First-principles data

When Zr on Ta's site at the 1/2⟨111⟩ screw dislocation in Ta (Im-3m) (Burgers vector b = 1/2⟨111⟩, ξ = ⟨111⟩, linear defect density of 1 per 8.5 Å) is calculated with PBEsol, the distance from Zr to its nearest atom (in the bulk) is 2.88 Å and the Löwdin charge of Zr (in the bulk) is -0.04 e.